Computed values

formula  symmetry  case  method  remark  result
trigonal ordered Ga₀.₅Al₀.₅N  P3m1  P3m1 ordering, 38% unlike pairs  PET-OMAD-S (machine-learned potential)  -  energy measured from that of the P3m1 ordering with an unlike-pair fraction of 25% 0.281 meV atom⁻¹
tetragonal Nb₃Ni₄  I4/mmm  constrained to the Nb₃Pt₄ lattice  BLYP  -  average DOS within approximately ±0.2 eV of the Fermi level 0.821 states/eV per atom
tetragonal MgSc₂CSn  P4/mmm  -  BLYP  -  average DOS within approximately ±0.2 eV of the Fermi level 0.143 states/eV per atom; polycrystalline shear modulus in the Voigt-Reuss-Hill approximation 70.15 GPa; isotropic Young's modulus in the Voigt–Reuss–Hill (VRH) scheme 165.5 GPa; elastic constant C11 188.5 GPa; elastic constant C12 36.24 GPa; elastic constant C13 41.66 GPa
tetragonal Ta₄GaB  P4/mcc  -  GGA-PBEsol  -  formation energy per atom -0.4 eV atom⁻¹
tetragonal ZnSeO₄  I4₁/a  uniaxial strain ∥ [100]: -0.75%  HSE06+D3(BJ)  -  E_onset (α = 10 μm⁻¹) 5.497 eV; reflectance R at λ = 589 nm 9.246 %; 589 nm refractive index 1.874; extinction coefficient at 589 nm 0.000; 193 nm refractive index 2.187; extinction coefficient at 193 nm 0.363
rhombohedral Pb₄CdSe₂Te₃  R3m  -  PET-OMat-S (machine-learned potential)  -  formation energy per atom -0.3 eV atom⁻¹
triclinic C₆H₈B₂O₄  P-1  biaxial ε∥ = -1.2%, (010) plane  evGW@r²SCAN  -  calculated minimum direct band gap 6.600 eV
CuInO2  C2  -  WC  -  average DOS within approximately ±0.2 eV of the Fermi level 0.371 states/eV per atom
tetragonal Ti₄O₅  I4/m  biaxial ε∥ = +2%, (001) plane  BLYP  -  calculated band gap Eg 0.0 eV
monoclinic C₆H₈N₂O₂  P2₁/c  -  rVV10  -  calculated minimum direct band gap 2.173 eV
Cr3NiSi4  R3  -  SevenNet-0 (machine-learned potential)  -  polycrystalline shear modulus in the Voigt-Reuss-Hill approximation 34.31 GPa; isotropic Young's modulus in the Voigt–Reuss–Hill (VRH) scheme 96.07 GPa; elastic constant C11 212.9 GPa; elastic constant C12 149.7 GPa; elastic constant C13 132.0 GPa; elastic constant C33 191.8 GPa
orthorhombic Ta₄NbMo  Amm2  -  r²SCAN  -  unit cell dimension a 4.668 Å; lattice constant b 3.270 Å; c-axis length 13.84 Å; density 14.35 g/cm3; mean nearest-neighbor separation 2.783 Å
orthorhombic Na₂CoS₂  Ibam  -  r²SCAN  -  largest atomic spin magnetic moment 2.394 Bohr magnetons
rhombohedral Fe₂Co₂Pd₃  R3m  biaxial ε∥ = +2.4%, (0001) plane  EAM (force field)  -  volume per atom 13 Å^3/atom
monoclinic YScC₃N₆  Cm  -  GGA-PBEsol  -  median optical transition energy 5.997 eV
orthorhombic In₃AlP₂Sb₂  Amm2  +2% [100] uniaxial strain, lateral dimensions fixed  PBE0  doubtful: the run may have ended in a false, metastable or unconverged electronic or spin state  calculated minimum direct band gap 0.241 eV